| formula | space group | theory | result | measured |
|---|---|---|---|---|
| bismuth aluminum sulfide BiAlS2 | P3m1, trigonal | r2SCAN+rVV10 | d_NN(Al–S) 2.38 Å; d_NN(Bi–S) 2.61 Å | - |
| intermetallic Mg6In5Al | Immm, orthorhombic | r2SCAN meta-GGA | G-modulus 22.1 GPa; elastic modulus 57.7 GPa; Poisson ratio (ν) 0.30; calculated density 4.69 g/cm^3; bulk modulus −V(∂P/∂V) 49.2 GPa; universal anisotropic index 0.20 | - |
| iron protactinium sulfide FePa2S6 | P21/c, monoclinic | r2SCAN meta-GGA | magnetization M 0.0 μB/atom | - |
| intermetallic Y2Ir4ZnGa3 | P-4m2, tetragonal | r2SCAN meta-GGA | average interband ε₂ between 800 and 2500 nm 30 | - |
| thallium strontium scandium oxide TlSr2ScO5 | Ima2, orthorhombic | r2SCAN meta-GGA | average Bader volume of Tl 20.7 Å³; average Bader volume of Sr 16.8 Å³; average Bader volume of Sc 8.1 Å³; average Bader volume of O 15.2 Å³ | - |
| intermetallic HfZn11Al | C2/m, monoclinic | r2SCAN meta-GGA | number of 5d electrons per hafnium atom in filled states 3.9; barycentre of the filled part of the Hf 5d band referenced to the Fermi energy -2.24 eV; number of 3d electrons per zinc atom in filled states 10; barycentre of the filled part of the Zn 3d band referenced to the Fermi energy -8.14 eV; number of 3p electrons per aluminum atom in filled states 3.6; barycentre of the filled part of the Al 3p band referenced to the Fermi energy -4.61 eV | - |
| Gd4BC2Br3 | P21/m, monoclinic | r2SCAN meta-GGA | unscreened free-carrier plasma energy ħω_p 1.86 eV; lowest principal unscreened plasma frequency 0.45 eV; first (lowest) plasmon energy 16.67 eV; solar absorptance of an opaque sample 73 %; visible transmittance T_vis at a film thickness of 10 nm 62 %; spectral extent of optical hyperbolicity 0.15 eV | - |
| barium titanium oxide BaTi2O5 | C2/m, monoclinic | r2SCAN meta-GGA | calculated density 5.11 g/cm^3 | BaTi2O5 (monoclinic, C2): density = 5.2 g/cm³ (single crystal) |
| yttrium magnesium carbide Y3MgC | Pm-3m, cubic | r2SCAN meta-GGA | unscreened free-carrier plasma energy ħω_p 2.07 eV; first (lowest) plasmon energy 12.58 eV; solar absorptance of an opaque sample 54 %; visible transmittance T_vis at a film thickness of 10 nm 26 %; average interband ε₂ between 800 and 2500 nm 15 | - |
| ScPdCu | I4mm | r2SCAN meta-GGA | heat of formation -0.6 eV atom⁻¹ | - |
| Fe8Ge2B3 | Pmmn, orthorhombic | r2SCAN meta-GGA | heat of formation -0.1 eV atom⁻¹ | - |
| GeTe3 | Pmm2, orthorhombic | r2SCAN+rVV10 | average Bader volume of Ge 23.2 Å³; average Bader volume of Te 32.3 Å³ | - |
| Mg4P6ON12 | I-43m | HSE06 hybrid DFT | theoretical energy gap 5.3 eV | - |
| intermetallic Ag3Au5 | P-1, triclinic | r2SCAN meta-GGA | d_NN(Ag–Au) 2.87 Å; shortest Au–Au distance 2.87 Å | - |
| gadolinium manganese boride Gd3MnB7 | Cmcm, orthorhombic | r2SCAN meta-GGA | saturation magnetization 1.87 T; spin polarisation P(E_F) 16 % | - |
| La2AgCuO2Te2 | P-4m2, tetragonal | r2SCAN meta-GGA | average Bader charge of Ag 0.10 e; average Bader charge of La 2.02 e; average Bader charge of Cu 0.28 e; average Bader charge of O -1.36 e; average Bader charge of Te -0.85 e | - |